formula; space group; case; theory; remark; result
CaTi2WO8; C2/m; (100) surface, 7.0 Å film; optB86b-vdW; -; E_vac − E_VBM 7.38 eV
Ni₂Ge (dinickel germanide); P6₃/mmc, no. 194; Sn incorporated on the Ge sublattice (SnGe), 1 out of 12; GGA-PBEsol; -; DOS near EF (about ±0.4 eV) 0.578 states/eV per atom
CdZn₄Se₄Te; Imm2, no. 44; -; GGA-PBEsol; -; ΔHf -0.58 eV atom⁻¹
Bi₅SbS₃Te₆; Cm, no. 8; two-dimensional (2D) nanosheet, layer number N = 1; rVV10; -; ΔHf -0.18 eV atom⁻¹
scandium selenide Sc₃Se; I4̄, no. 82; (110) slab, 7.8 Å thick; LDA (VWN); -; calculated E_gap 0.00 eV
cadmium iron sulfide Cd₂₆FeS₂₇; Fm3̄m, no. 225; -; r²SCAN; doubtful: the moment doesn't fit the electron count, so bands are partly filled on this k-mesh; largest on-site spin moment 3.853 μB
Ti-Co-Al compound TiCo₂Al; Imm2, no. 44; (100) slab, 4.6 Å thick; PBEsol+SOC; -; "DOS near EF (about ±0.2 eV) 0.967 states/eV per atom; largest on-site spin moment 0.967 μB; maximum on-site orbital magnetic moment (absolute value) 0.078 μB"
Nb-Mo-Co compound NbMo₃Co₃; P6̄m2, no. 187; -; PET-OMat-S (machine-learned potential); -; ΔHf -0.06 eV atom⁻¹